{"formula": "tetragonal Al1 Mg1 Sn2 Sr1", "sg": "I-4m2", "xc": "PET-OMAD-S (machine-learned potential)", "lowest zone-center optical phonon frequency (negative if imaginary) [cm-1]": 67.83}
{"formula": "tetragonal Ta3 W2 Zr1", "sg": "P4/mmm", "case": "+2% uniaxial strain along [001]", "xc": "DFT-HSE06", "lowest zone-center optical phonon frequency (negative if imaginary) [cm-1]": 46.54}
{"formula": "orthorhombic Mg1 N1 Zr3", "sg": "Pmmm", "case": "at 8 GPa", "xc": "DFT-HSE06", "lowest zone-center optical phonon frequency (negative if imaginary) [cm-1]": 150.8}
{"formula": "monoclinic C2 N3 Nb6 O1", "sg": "Cm", "case": "+2.4% biaxial strain in the (001) plane, other dimensions held", "xc": "DFT-r2SCAN", "lowest zone-center optical phonon frequency (negative if imaginary) [cm-1]": 173.9}